DFT results

Task: estimate the r2SCAN result for orthorhombic CsIrO6Po [Imma].
Answer: magnetic moment per atom 0.00 μB/atom

Task: estimate the r2SCAN result for rhombohedral Ba3PaO6 (barium protactinium oxide) [R-3].
Answer: magnetic moment per atom 0.10 μB/atom